Calculations on an O atom (neighbours Zn at 1.92 Å (which has 4 O), Zn at 2.02 Å (4 O), In at 2.16 Å (5 O), Zn at 2.16 Å (4 O); 2.25 Å from the defect) at an O vacancy (charge 0; the missing O was bonded to 3 In and 1 Zn; nearest metals In at 1.9 Å, Zn at 2.3 Å, In at 2.4 Å, In at 2.5 Å and Zn at 2.8 Å) in amorphous In-Ga-Zn oxide (In:Ga:Zn = 2:1:3) with LAK with a full core hole on r²SCAN geometries (remark: such values missed their lab check; a learned potential made the glass; it may ionize in a larger cell) yield a shift of the onset of the O K-edge absorption (relative to the same atom without the defect) of -0.13 eV and a shift of the centroid of the O K-edge absorption (relative to the same atom without the defect) of -0.46 eV.
With RPBE on r²SCAN geometries, we obtain for a Ta-on-Si substitution in RhSi (Pnma, No. 62) (rich limits set by the pure elements or spontaneous vacancies, ignoring other compounds) (remark: not checked against measurements) a solution energy (Rh-rich, Ta from bulk Ta) of 0.45 eV and a solution energy (Si-rich, Ta from bulk Ta) of 2.03 eV.
With rev-vdW-DF2, we obtain for the saddle point for N diffusing into stepped Ru(10-15) (the most weakly bound atom of an adsorbed layer of 4.9 N atoms/nm² (5 per cell), with the others left on the surface, between its most stable site up to 2.15 Å deep and that 2.15 to 4.3 Å deep) a height of N above the clean surface's top atoms of -3.14 Å, a distance from N to the nearest Ru of 1.82 Å, a distance from N to the nearest other N of the layer of 4.24 Å and a Bader charge of N of -0.92 e.
Calculations on an O atom (bonded to H and C; donating an H bond to O) of intact adsorbed EtCOOH on Ir(111), with a quarter layer of O in fcc hollows (2×2) (coverage 0.98 per nm²) with r²SCAN+rVV10 (remark: at best metastable, as a reacted form is lower) yield a bond length O-H of 1.00 Å, a bond length O-C of 1.30 Å, a hydrogen-bond length from H to its acceptor (donated to O) of 1.60 Å and a height above the adsorbate-free surface's top heavy atom of 2.2 Å.
Calculations on the reaction O-SnMe3* + NH3 → O-SnMe2(NH2)* + CH4 (co-reactant's ligand exchange; following O-H* + SnMe4 → O-SnMe3* + CH4; the grafted Sn is bonded to one O of the surface) on α-cristobalite SiO2(101) with 4.9 single silanols per nm² (1.63 nm² cell) with RPBE//r²SCAN+rVV10 (remark: not checked against measurements) yield an adsorption energy before reaction (negative if bound) of -0.31 eV, a reaction energy (from the separated reactants to the separated products) of -0.56 eV, a reaction energy (from the separated reactants to the adsorbed products, before desorption) of -0.50 eV and a desorption energy of the gaseous product of -0.06 eV.
With PBEsol on HSE06 geometries, we obtain for Sr on Zr's site next to a vacancy of O in monoclinic ZrO2 (P21/c) (charge -1, spin 1/2, on the O site with 3 Zr at a mean 2.09 Å, about C1 symmetry, nucleus: O with 4 Zr at 2.17 to 2.30 Å, 2.18 Å from the atom with the most spin) an isotropic ¹⁷O hyperfine coupling a of -23.3 MHz, an axial ¹⁷O hyperfine coupling b (A∥ = a + 2b) of -2.07 MHz, a quadrupole coupling eQVzz/h of ¹⁷O of -0.94 MHz and a net spin on the atom (in its Voronoi cell) of 0.018 electrons.
Calculations on Cl-substituted γ-InSe (R3m, 2% Cl on the Se site, 3.4×10²⁰ cm⁻³) (bulk layered crystal, periodic array of neutral dopants, site beside 3 In (in its layer's upper half, along z), at the undoped r2SCAN+rVV10 lattice, no spin-orbit coupling) with TASK on r²SCAN+rVV10 geometries (remark: not checked against measurements; the band is ill-defined at some k-points) yield a band velocity relative to the undoped band's (corrected for the array's band folding, at the Fermi surface) of 0.90, a spectral weight kept by the unfolded band (at the Fermi surface) of 70 %, a share of the band on Cl (at the Fermi surface) of 5.0 % and a share of the band on the replaced atom before doping (at the Fermi surface) of 0.8 %.
Calculations on the reaction HN(CH3)2* → CH3NHCH2* + H* on Co/Si-terminated CoSi2(110) with r²SCAN+rVV10//rev-vdW-DF2 (remark: not checked against measurements) yield a reaction energy (each species adsorbed separately) of -0.23 eV.